Simulation summary

We ran DFT (PBEsol) on Sc3AuGa2 (P4/mmm) and found that its C44 is 65.52 GPa, its Poisson's ratio from the Hill-averaged bulk and shear moduli is 0.310, its polycrystalline longitudinal elastic wave velocity vl is 4.590 km/s, its aggregate shear-wave velocity VS is 2.410 km/s and its Debye temperature (elastic) is 303.6 K.
We ran DFT (PBEsol) on As_Si in EuPt2Si2 (C2/m) (substitution level 1/12) and found that its average DOS within approximately ±0.4 eV of the Fermi level is 1.486 states/eV per atom, its total magnetization of the cell is 0.049 μB and its maximum site-projected spin moment is 6.645 μB.
We ran DFT-LDA on the Sc2NiAl4Si2 (101) surface (I4/mmm) (thickness t = 7.8 Å) and found that its calculated band gap is 0.00 eV.
When Au8CdCu5Zn2 (Cm) (far pair) is calculated with HSE06 hybrid DFT (remark: doubtful: it includes the strain energy of another functional's geometry), the pairwise interaction energy ΔE_int (positive = repulsive) is -0.306 eV.